Simulation summary

Within r²SCAN on HSE06 geometries, the calcium–hafnium complex (Ca_Al–Hf_Al) in alpha-aluminum(III) oxide (charge -1, spin 1/2, about C3 symmetry, nucleus: Ca with 6 O at 2.09 to 2.29 Å, part of the defect, 2.83 Å from the atom with the most spin) (remark: the isotropic part lacks core polarization) is found to have an isotropic ⁴³Ca hyperfine coupling a of -4.29 MHz and an anisotropic ⁴³Ca hyperfine constant b (A∥ = a + 2b) of -0.72 MHz.
Ca on Al's site next to Y on Al's site in wurtzite AlN (space group P63mc) (charge +1, spin 1, about Cs symmetry, nucleus: Ca with 5 N at 2.19 to 2.69 Å, part of the defect, 2.21 Å from the atom with the most spin) was studied in DD-PBE0 on HSE06 geometries (remark: the isotropic part lacks core polarization), where its isotropic ⁴³Ca hyperfine coupling a equals -22.7 MHz and its anisotropic ⁴³Ca hyperfine constant b (A∥ = a + 2b) equals -3.99 MHz.